{"compound": "gallium arsenide", "system": "S-Mg pair (S_As–Mg_Ga), charge state 0", "method": "r2SCAN", "⟨q_Bader⟩ over 3 Ga atoms at 3.0 Å from the defect centre [e]": 0.75, "⟨q_Bader⟩ over 3 As atoms at 3.2 Å from the defect centre [e]": -0.93, "⟨q_Bader⟩ over 5 As atoms at 4.1 Å from the defect centre [e]": -0.67, "⟨q_Bader⟩ over 2 Ga atoms at 4.3 Å from the defect centre [e]": 0.67, "⟨q_Bader⟩ over 3 As atoms at 4.9 Å from the defect centre [e]": -0.66}
{"compound": "gallium nitride", "system": "Be-As pair (Be_i–As_N), charge state +2", "method": "r2SCAN", "⟨q_Bader⟩ over 2 Ga atoms at 1.9 Å from the defect centre [e]": 1.39, "⟨q_Bader⟩ over 2 N atoms at 2.1 Å from the defect centre [e]": -1.84, "Bader atomic charge at a single Ga site (distance to defect centre: 2.5 Å) [e]": 1.59, "⟨q_Bader⟩ over 2 N atoms at 2.8 Å from the defect centre [e]": -1.60, "Bader atomic charge at a single Ga site (distance to defect centre: 2.9 Å) [e]": 1.60, "Bader atomic charge at a single N site (distance to defect centre: 2.9 Å) [e]": -1.84}
{"compound": "clean β-Ga2O3(010) surface", "system": "surface Ga atom (bonded to 4 O; level with the adsorbate-free surface's top heavy atom; one of 2 alike) beside intact adsorbed HCOOH, surface coverage 0.73 nm⁻²", "method": "r2SCAN on r2SCAN+rVV10 geometries", "remark": "the surface is metastable, as it has a lower form; at best metastable, as a reacted form is lower; a bond of the surface opens", "Q_Bader of Ga (ground state) [e]": 1.88, "atoms-in-molecules (AIM) charge on Ga with the core vacancy present and its charge counted [e]": 2.26}
{"compound": "magnesium oxide", "system": "vacancy-Ga pair (V_Mg–Ga_Mg), charge -1, atom: Ga with 6 O at 1.96 to 2.14 Å, part of the defect", "method": "r2SCAN", "QTAIM atomic charge of Ga in the ground state [e]": 1.90}
{"compound": "corundum (alumina)", "system": "Si-Ga pair (Si_Al–Ga_Al), charge -1, atom: Ga with 6 O at 2.10 to 2.58 Å, part of the defect", "method": "r2SCAN", "QTAIM atomic charge of Ga in the ground state [e]": 0.81}
{"compound": "zinc-blende GaP", "space_group": "F-43m", "system": "W on Ga's site, charge -1, atom: Ga with 4 P at 2.36 to 2.37 Å, 3.9 Å from the defect", "method": "r2SCAN", "QTAIM atomic charge of Ga in the ground state [e]": 0.77, "change in Ga Bader charge relative to the perfect crystal [e]": -0.03}